First-principles data

compound  space group  method  remark  energy of mixing from Ni2AuCuN and Co2AuCuN in the P4/mmm structure [meV/atom]
Co3NiAu2Cu2N2  Fmmm  DFT (LDA)  doubtful: it includes the strain energy of another functional's geometry  9.120